{"formula": "Ta(NMe2)5 adsorbed on fluorinated α-Al2O3(0001), with 15.3 bridging F per nm²", "case": "coverage 0.73 per nm², intact", "xc": "r2SCAN+rVV10", "closest-contact distance between adsorbate C and surface F atoms not bonded to each other [Å]": 3.01, "largest change in Ta-N bond length on adsorption [Å]": 0.057, "largest change in C-N bond length on adsorption [Å]": -0.012}
{"formula": "CO adsorbate on the (110) face of fluorinated rutile TiO2, 5.2 terminal F/nm² and 5.2 bridging F/nm²", "case": "coverage 0.87 per nm², intact", "xc": "r2SCAN+rVV10", "remark": "the surface is metastable, as it has a lower form", "closest-contact distance between adsorbate C and surface F atoms not bonded to each other [Å]": 2.99, "largest change in C-O bond length on adsorption [Å]": -0.001}